Computed values

According to HSE06 on r²SCAN+rVV10 geometries, anatase TiO2 co-doped with 1 Be on Ti and 2 F on O sites per 16 formula units (lowest in energy of the arrangements tried, cell shape and volume relaxed, space group P1) (remark: not checked against measurements) has a calculated band gap of 3.68 eV.